DFT results

the reaction 2 NiCp2(g) + 2 SiHCl3(g) + 2 H2(g) → Ni2Si(s) + SiCl4(g) + 4 CpH(g) + 2 HCl(g) by CCSD(T) with measured sublimation enthalpies and rev-vdW-DF2's formation energy of the solid -> reaction enthalpy at 298 K -0.51 eV
amorphous Si3N4 slab terminated by NH2 (4.3 nm⁻²) and NH (4.3 nm⁻²), C atom (bonded to H and 2 C; one of 3 alike) of intact adsorbed pyridine, coverage 0.86 × 10¹⁴ cm⁻² by r²SCAN+rVV10 (remark: one small patch, and a learned potential made the glass; the surface is metastable, as it has a lower form) -> bond length C-H 1.08 Å, bond length C-C 1.39 Å, height above the adsorbate-free surface's top heavy atom 2.0 Å
Hf (P63/mmc), interstitial O diffusion by r²SCAN+rVV10 on rescaled r²SCAN geometries (remark: the same calculation in r2SCAN missed its lab check on diffusivities) -> migration barrier for diffusion in three dimensions (without zero-point energy) 2.31 eV, migration barrier for diffusion in three dimensions (with zero-point energy from r2SCAN) 2.30 eV
low-density amorphous InGaZnO4 (5.53 g/cm³), O atom (bonded to 3 In and 1 Zn; 3.91 Å from the defect) at an O vacancy (charge +2; the missing O was bonded to 2 In and 1 Ga; nearest metals In at 2.1 Å, In at 2.5 Å, Ga at 2.6 Å, Ga at 3.2 Å and Zn at 3.6 Å) by DFT-r2SCAN (remark: not checked against measurements; a learned potential made the glass; includes a lasting rearrangement of the glass; without the cell's charged background, about 0.2 eV higher per unit of positive charge; with the core hole its sign may differ) -> initial-state O 1s binding-energy shift (relative to its element's mean in the defect-free film) -0.12 eV, initial-state O 1s binding-energy shift (relative to the same atom without the defect) 0.04 eV
gaseous BBr3⁻, doublet, anion of: boron tribromide by ωB97X-D3(BJ) -> harmonic wavenumber (mode 1 of 6 in ascending order) 130 cm-1, harmonic wavenumber (mode 2 of 6 in ascending order) 131 cm-1, harmonic wavenumber (mode 3 of 6 in ascending order) 200 cm-1, harmonic wavenumber (mode 4 of 6 in ascending order) 418 cm-1, harmonic wavenumber (mode 5 of 6 in ascending order) 633 cm-1, harmonic wavenumber (mode 6 of 6 in ascending order) 633 cm-1
dissociation of adsorbed HBr into Br* and H* on Mo(110) at a Br precoverage of 6.2 nm⁻², surface cell area 1.12 nm² by optB88-vdW//rev-vdW-DF2 (remark: not checked against measurements) -> reaction energy (each species adsorbed separately) -2.17 eV
clean ruthenium (0001) surface, bis(ethylcyclopentadienyl)ruthenium adsorbed on a full inhibitor layer of ethanethiol (bound by EtSH → C2H5S* + ½ H2; 6.3 per nm²), less one molecule per cell,, 1.57 nm² supercell by r²SCAN+rVV10 (remark: not checked against measurements) -> molecular adsorption energy (negative if bound) -0.66 eV
B-Ta2O5, substitutional Br impurity at the O site, site 4e (2 × Ta, mean bond length 1.91 Å) by r²SCAN with HSE06 band edges (remark: the host's gap is unsure; this method missed its lab check) -> transition level above valence band (+3/+1) 0.92 eV, transition level below conduction band (+3/+1) 3.82 eV
W adatom on free-standing single-layer 1H-MoS2 under 2% biaxial tensile strain, with one S vacancy in the top face and one in the bottom face as close as possible by rev-vdW-DF2 on r²SCAN+rVV10 geometries (remark: not checked against measurements) -> barrier to pass through the sheet from where it lands 2.09 eV
F on an interstitial site at the (131) twin boundary in C54-structured TiSi2, areal solute density 1/0.73 nm⁻², indices referred to a cell with a < b < c by RPBE (remark: not checked against measurements) -> Rice-Wang change in the work of separation per solute atom (negative if embrittling) (solute left where the cleavage finds it) -2.76 eV
amorphous ternary oxide containing gallium and zinc in a mole ratio of 2 to 1, Zn atom (neighbours O at 1.95, 2.02, 2.06 and 2.08 Å; H at 1.74 Å; nearest metal Ga at 2.79 Å; 1.74 Å from the defect) at interstitial H (charge 0; as H on metal; nearest metals Zn at 1.7 Å, Zn at 1.8 Å, Zn at 2.1 Å, Ga at 3.3 Å and Ga at 3.5 Å) by HSE06 on r²SCAN geometries (remark: a learned potential made the glass; this form is never the stable one in HSE06) -> net s spin on the atom (in its PAW sphere) -0.018 electrons, net p spin on the atom (in its PAW sphere) -0.006 electrons, net d spin on the atom (in its PAW sphere) 0.074 electrons
bare TiN(100), Mo atom (bonded to 2 O and 2 Cl, and to N of the surface) of intact adsorbed MoO2Cl2, coverage 0.86 per nm² by RPBE ΔSCF on r²SCAN+rVV10 geometries (remark: its lab check passed, but had no case like this; its calibration, in a metal, may not carry over; less sure for a transition metal in a compound) -> core-level Mo 3d5/2 binding energy (from the Fermi level, calibrated to one measured line) 229.10 eV
pristine p(2×2)-reconstructed Ge(100) with buckled dimers, O atom (bonded to H and C) of intact adsorbed acetic acid, coverage 0.78 × 10¹⁴ cm⁻² by r²SCAN ΔSCF on r²SCAN+rVV10 geometries (remark: not checked against measurements) -> initial-state part of the O 1s shift (relative to O bonded to H and C in gaseous AcOH) 1.47 eV
OH-terminated amorphous Al2O3 (7.2 OH nm⁻²), reaction [C6H6N]* + Mo(MeCp)(CO)2(NO) → [C6H6N]Mo(MeCp)(CO)(NO)* + CO (Mo(MeCp)(CO)2(NO) = dicarbonyl(methylcyclopentadienyl)(nitrosyl)molybdenum) at a full inhibitor layer of aniline (bound by aniline + OH* → C6H6N* + H2O; 4.5 per nm²), 1.11 nm² supercell by ωB97M-V//r²SCAN+rVV10 (remark: not checked against measurements; from a constrained structure, not a true saddle; one patch of a glass that a learned potential made; the slab has a lower form) -> transition-state energy (relative to the separated reactants) 3.78 eV, activation barrier (from the adsorbed state) 4.46 eV
freestanding anatase (I41/amd) TiO2 (110) slab with 18 cation layers, pristine surface by r²SCAN+rVV10 (remark: not checked against measurements) -> effective coordination number in cation layer 1 (counted from the surface, mean of both faces) 4.0, effective coordination number in cation layer 2 (counted from the surface, mean of both faces) 5.4, effective coordination number in cation layer 3 (counted from the surface, mean of both faces) 5.9, effective coordination number in cation layer 4 (counted from the surface, mean of both faces) 5.9, effective coordination number in cation layer 5 (counted from the surface, mean of both faces) 5.9, effective coordination number in cation layer 6 (counted from the surface, mean of both faces) 5.9
the reaction Rh(CH2CHCHCH2)Cp(g) + 1/2 CH3OH(g) → Rh(s) + CH2CHCHCH2(g) + 1/2 HCHO(g) + 5/2 C2H2(g) + 1/2 H2(g) by optB88-vdW//rev-vdW-DF2 (remark: this method missed its lab check, putting depositions too far uphill) -> electronic reaction energy 5.43 eV, reaction free energy with each gas at 1 bar (200 °C) 2.66 eV, reaction free energy with each gas at 1 bar (300 °C) 2.15 eV, reaction free energy with each gas at 1 bar (400 °C) 1.65 eV
Si-I, divacancy, N↑ − N↓ equivalent to 0 μB at q = 0 and 1 μB at q = -1 by DFT-r2SCAN (remark: may be a broken-symmetry spin state; the spin is unsure) -> mass-weighted displacement ΔQ between the charge states (0/-1) 3.05 amu^½ Å, largest displacement of an atom between the charge states (0/-1) 0.21 Å
HfSi (Pnma), stoichiometric composition by r²SCAN + transition-state theory with r²SCAN vibrations (remark: this method missed its lab check on diffusion in compounds; a lower path may exist) -> Arrhenius activation energy at 300 °C of the net-transport (not tracer) diffusivity of Si (along b) 3.22 eV, log10 of the net-transport (not tracer) diffusivity of Si in cm²/s at 100 °C (along b) -45.2, log10 of the net-transport (not tracer) diffusivity of Si in cm²/s at 300 °C (along b) -30.0, log10 of the net-transport (not tracer) diffusivity of Si in cm²/s at 400 °C (along b) -25.8, prefactor of the net-transport (not tracer) diffusivity of Si (along b) 0.02 cm²/s, activation volume of the net-transport (not tracer) diffusivity of Si (along b) 0.90 atomic volumes
amorphous ternary oxide containing gallium and zinc in a mole ratio of 1 to 2, O atom (neighbours Zn at 1.97 Å (which has 4 O), Zn at 1.98 Å (4 O), Zn at 1.99 Å (5 O), Zn at 2.06 Å (4 O); 2.74 Å from the defect) at an O vacancy (charge +1; the missing O was bonded to 1 Ga and 2 Zn; nearest metals Zn at 1.4 Å, Ga at 1.8 Å, Zn at 3.0 Å, Zn at 3.3 Å and Ga at 3.4 Å) by HSE06 on r²SCAN geometries (remark: not checked against measurements; a learned potential made the glass; this form is never the stable one in HSE06) -> isotropic ¹⁷O hyperfine coupling -38.4 MHz, principal ¹⁷O hyperfine value (smallest in size) -28.6 MHz, principal ¹⁷O hyperfine value (middle in size) -28.9 MHz, principal ¹⁷O hyperfine value (largest in size) -57.8 MHz
Al at the Σ17 (410)[001] symmetric tilt grain boundary in fcc Cu, substituting for Cu, 1.26 solute atoms per nm² by PBEsol + Landauer transport (remark: the same calculation in r2SCAN missed its lab check on pure metals' clean boundaries; may not be converged) -> specific resistance added to the clean boundary's -0.008 fΩ m², specific resistance 0.120 fΩ m², mean electron reflection probability 12.0 %, Landauer conductance per area 1.002 ×10¹⁵ S/m²
monoclinic HfO2(-111) hydroxylated to 2.3 bridged and 2.3 terminal OH groups/nm², C atom (bonded to 2 H and 2 C) of intact adsorbed Si(nPr)Cl3, coverage 0.76 × 10¹⁴ cm⁻² by r²SCAN+rVV10 (remark: at best metastable, as a reacted form is lower) -> shortest bond length C-H 1.09 Å, longest bond length C-H 1.10 Å, shortest bond length C-C 1.52 Å, longest bond length C-C 1.54 Å, height above the adsorbate-free surface's top heavy atom 3.1 Å
a free-standing (010) film of 6 cation layers cut from polar orthorhombic (Pca21) ZrO2, polar axis c, with 1 HF taken up on each face per 27 Å² cell by LDA on r²SCAN+rVV10 geometries (remark: not checked against measurements) -> surface energy (mean of both faces, relative to the crystal and free HF at 0 K) 0.44 J/m2, energy relative to the bulk monoclinic (P21/c) phase and free HF at 0 K 163.3 meV per cation, energy of the crystal that it was cut from relative to the bulk monoclinic (P21/c) phase 40.1 meV per cation, energy change from the bare film (per HF taken up, negative if favorable) -2.489 eV
bare Al(111) following oxygen adsorption, 4.8 × 10¹⁴ cm⁻² O added, 0.83 nm² surface cell by r²SCAN+rVV10 (remark: from a provisional projection) -> mean ICOHP of the intact back bonds to Al before the modification (surface Al bonded to 1 O of the added atoms) -1.97 eV, mean ICOHP of the intact back bonds to Al after the modification (surface Al bonded to 1 O of the added atoms) -1.77 eV
a free-standing (100) film of 6 cation layers cut from monoclinic (P21/c) Hf0.5Zr0.5O2, Hf and Zr in alternate planes, at -3% biaxial strain, bare by r²SCAN+rVV10 (remark: not checked against measurements; the k-mesh can miss a band edge) -> electron affinity (from the bulk band edge, mean of both faces) 3.17 eV
amorphous ternary oxide containing indium and zinc in a mole ratio of 1 to 3, O atom (neighbours Zn at 1.97 Å (which has 3 O), In at 2.10 Å (5 O), In at 2.21 Å (6 O), Zn at 2.23 Å (4 O); 2.64 Å from the defect) at an O vacancy holding one H (charge +1; as H on metal; the missing O was bonded to 4 Zn; nearest metals Zn at 1.7 Å, Zn at 2.0 Å, Zn at 2.4 Å, Zn at 2.6 Å and Zn at 3.4 Å) by HSE06 on r²SCAN geometries (remark: such values missed their lab check; a learned potential made the glass; includes a lasting rearrangement of the glass) -> quadrupole coupling C_Q of ¹⁷O 4.43 MHz, field-gradient asymmetry η 0.78
O_i in amorphous Ga2O3, site where the 0 charge state forms a peroxide anion, each O coordinated to two Ga, at 2.07 and 2.08 Å for one O and 1.92 and 1.96 Å for the other by DFT-r2SCAN (remark: a learned potential made the glass; not checked against measurements, and a related check on crystals missed; the RPA puts such levels lower in energy; one site in one model) -> transition level below conduction band (0/-2) 1.20 eV
polar orthorhombic (Pca21) Hf0.5Zr0.5O2 with Ca on 3.12% of the cation sites and compensating vacancies on 1.56% of the O sites, (001) film at -1% biaxial strain, one quasi-random Zr16Hf15CaO63 cell, uniform polarization reversal with oxygen crossing the cation planes, through Pbcm by DFT (LDA) (remark: the same calculation in r2SCAN+rVV10 missed its lab check; real films switch at far lower fields) -> intrinsic coercive field from the path's steepest slope (forward) 19.5 MV/cm, intrinsic coercive field from the path's steepest slope (backward) 20.7 MV/cm
nitrogen substituting for oxygen in amorphous indium zinc oxide with In:Zn = 1:5, O site originally coordinated by four Zn atoms at 1.96, 1.99, 2.01 and 2.09 Å by HSE06 (relaxed in HSE06) (remark: a learned potential made the glass; not checked against measurements, and a related check on crystals missed; one site in one model) -> transition level below conduction band (+1/0) 0.39 eV, transition level below conduction band (0/-1) 0.71 eV, transition level above valence band (+1/-1) 1.59 eV, transition level above valence band (+1/0) 1.75 eV, transition level above valence band (0/-1) 1.44 eV
HCOO(a) → HCO(a) + O(a) on the Ir(211) facet by RPBE//rev-vdW-DF2 (remark: not checked against measurements) -> reaction energy (each species adsorbed separately) 0.07 eV
clean tungsten (110) surface, tris(cyclopentadienyl)lanthanum adsorbed, 1.13 nm² supercell by transition-state theory on rev-vdW-DF2//r²SCAN+rVV10 (remark: this method missed its lab check on desorption; crowded by its periodic images; the adsorbed molecule has a nearly broken bond) -> Arrhenius activation energy of molecular desorption (250 °C) 3.19 eV, log10 of the rate constant of molecular desorption in s⁻¹ (150 °C) -18.5, log10 of the rate constant of molecular desorption in s⁻¹ (250 °C) -11.2, log10 of the rate constant of molecular desorption in s⁻¹ (350 °C) -6.3, log10 of the rate constant of molecular desorption in s⁻¹ (450 °C) -2.8
Si–Ge bond cleavage in SiH(GeH3)2-GeH3 (a cluster model of SiGe) by F⁻ in aqueous solution, 3 additional explicit water molecules, 1 M etchant, associative mechanism by PBE0-D3(BJ)/SMD//B3LYP-D4 (remark: this method missed its lab check; no saddle was found, so a constrained structure stands in for it) -> Gibbs energy of the second transition state relative to the separated reactants (Si-Ge breaks, 25 °C) 90.9 kJ/mol
gaseous Zr(OMe)4, name: tetramethoxozirconium by ωB97X-D3(BJ) -> zero-point energy 4.516 eV